Simulation summary

[EAM (force field)] FeCo2Pd (C2/m): shear modulus (VRH average) = 51.07 GPa, VRH Young's modulus = 140.1 GPa, ν_VRH = 0.371, polycrystalline longitudinal sound velocity = 5.107 km/s, transverse elastic wave velocity in the polycrystal = 2.310 km/s, Debye temperature from elastic wave velocities = 337.3 K
[PET-OMat-S (machine-learned potential)] TiSiC2 (P63mc): shear modulus (VRH average) = 75.11 GPa, VRH Young's modulus = 196.8 GPa, elastic modulus C11 = 316.8 GPa, elastic modulus C12 = 109.7 GPa, elastic modulus C13 = 90.19 GPa, elastic modulus C33 = 343.9 GPa
[r²SCAN] cubic SrHfO3 (Pm-3m): shear modulus (VRH average) = 110.1 GPa, VRH Young's modulus = 274.4 GPa, elastic modulus C11 = 377.2 GPa, elastic modulus C12 = 81.90 GPa, elastic modulus C44 = 90.33 GPa; vs measured: SrHfO3 (orthorhombic perovskite, Pnma): shear modulus = 87.9 GPa (ceramic, 298 K, 91% dense, ultrasonic pulse-echo), Young's modulus = 220 GPa (ceramic, 298 K, 91% dense, ultrasonic pulse-echo)
[SevenNet-0+D3(BJ) (machine-learned potential)] CaSrZr2O6 (Cmmm): shear modulus (VRH average) = 86.83 GPa, VRH Young's modulus = 218.8 GPa, ν_VRH = 0.260, polycrystalline longitudinal sound velocity = 7.393 km/s, transverse elastic wave velocity in the polycrystal = 4.212 km/s, Debye temperature from elastic wave velocities = 581.4 K